DFT results

## ordered Mg0.5Cd0.5Se0.75Te0.25 (P3m1), +1.2% equibiaxial strain in (0001)
DFT-PBE results
E_strained − E_unstrained: 1.895 meV per atom
avg. in-plane stress (+ = tension): 0.833 GPa

## TiSi2C3 (I-4m2), +1% equibiaxial strain in (001)
DFT (LDA) results
E_strained − E_unstrained: 2.116 meV per atom
avg. in-plane stress (+ = tension): 3.361 GPa

## Mg2Zn2SeTe3 (Fmm2), -1.5% uniaxial strain along [100], other dimensions held
MACE-MPA-0 (machine-learned potential) results
E_strained − E_unstrained: 1.460 meV per atom
uniaxial tensile stress (negative in compression): -1.041 GPa

## zinc-blende CdTe (F-43m), [111] axis strained uniaxially by +1%
r²SCAN+SOC results
E_strained − E_unstrained: 0.568 meV per atom
uniaxial tensile stress (negative in compression): 0.514 GPa

## Ti4CN3 (C2/m), +2% equibiaxial strain in (010)
GFN1-xTB (tight binding) results
E_strained − E_unstrained: 10.02 meV per atom
avg. in-plane stress (+ = tension): 8.081 GPa

## ordered Ge0.5Sn2.5N4 (Pm), +1% equibiaxial strain in (001)
MACE-MPA-0 (machine-learned potential) results
E_strained − E_unstrained: 1.783 meV per atom
avg. in-plane stress (+ = tension): 1.754 GPa

## ZrMo2O8 (C2/c), +3% biaxial strain in the (010) plane
vdW-DF-cx results
E_strained − E_unstrained: 13.44 meV per atom
avg. in-plane stress (+ = tension): 5.440 GPa

## RuCoNi2Si8 (R3m), +0.75% [1-100]/[0001] shear strain
SevenNet-0 (machine-learned potential) results
E_strained − E_unstrained: 0.039 meV per atom
shearing stress: 0.126 GPa

## In2GaAlAs4 (Pmm2), -2.4% biaxial strain in the (100) plane
DFT-PBEsol results
E_strained − E_unstrained: 12.04 meV per atom
avg. in-plane stress (+ = tension): -3.093 GPa

## Mg2HgSeTe2 (I-4m2), +1.2% biaxial strain in the (001) plane
DFT-PBEsol results
E_strained − E_unstrained: 0.956 meV per atom
avg. in-plane stress (+ = tension): 0.408 GPa

## Cd2MgSeTe2 (P3m1), +2% equibiaxial strain in (0001)
SevenNet-l3i5+D3(BJ) (machine-learned potential) results
E_strained − E_unstrained: 5.339 meV per atom
avg. in-plane stress (+ = tension): 1.316 GPa

## tetragonal WO3 (P4/ncc), -3% biaxial strain in the (100) plane
DFT-PBE results
E_strained − E_unstrained: 16.15 meV per atom
avg. in-plane stress (+ = tension): -6.340 GPa

## Ga2AlP3 (Cmc2_1), +2.4% (100) biaxial strain, out-of-plane dimension fixed
PET-OMat-S (machine-learned potential) results
E_strained − E_unstrained: 13.72 meV per atom
avg. in-plane stress (+ = tension): 4.160 GPa

## Nd2NiO4 (I4/mmm), +1% biaxial strain in the (110) plane
PET-OMat-S (machine-learned potential) results
E_strained − E_unstrained: 2.598 meV per atom
avg. in-plane stress (+ = tension): 2.901 GPa

## cubic diamond (C), +1.5% equibiaxial strain in (111)
PBE+D4 results
E_strained − E_unstrained: 9.655 meV per atom
avg. in-plane stress (+ = tension): 17.64 GPa

## In3Ga3NAs5 (Pm), [001] axis strained uniaxially by +1.6%
MS2 results
E_strained − E_unstrained: 2.199 meV per atom
uniaxial tensile stress (negative in compression): 1.932 GPa

## LaYO3 (P3m1), [0001] axis strained uniaxially by -1%
DFT-PBEsol results
E_strained − E_unstrained: 0.533 meV per atom
uniaxial tensile stress (negative in compression): -1.006 GPa

## ordered Mg0.5Zn0.5O (P3m1), +1.5% equibiaxial strain in (0001)
LDA+U results
E_strained − E_unstrained: 2.692 meV per atom
avg. in-plane stress (+ = tension): 2.680 GPa

## h-BN (P63/mmc), +1.5% uniaxial strain along [1-100]
rVV10 results
E_strained − E_unstrained: 5.102 meV per atom
uniaxial tensile stress (negative in compression): 11.96 GPa

## tetradymite-type Sb2SeTe2, +0.75% equibiaxial strain in (0001)
DFT (LDA) results
E_strained − E_unstrained: 0.853 meV per atom
avg. in-plane stress (+ = tension): 0.606 GPa

## SbNbN2Cl2 (R3m), +4.5% [1-100]/[0001] shear strain
PBE+D3(BJ) results
E_strained − E_unstrained: 1.286 meV per atom
shearing stress: 0.554 GPa

## rock-salt PbTe, uniaxially strained by +1.5% along [111], zero transverse strain
DFT-PBE results
E_strained − E_unstrained: 1.385 meV per atom
uniaxial tensile stress (negative in compression): 0.841 GPa

## Mg2Cu (Fddd), [010] axis strained uniaxially by +1%
PET-OMat-S (machine-learned potential) results
E_strained − E_unstrained: 0.432 meV per atom
uniaxial tensile stress (negative in compression): 0.762 GPa

## inverse perovskite Ca3PbO, [110] axis strained uniaxially by +2%
r²SCAN+rVV10 results
E_strained − E_unstrained: 3.407 meV per atom
uniaxial tensile stress (negative in compression): 2.303 GPa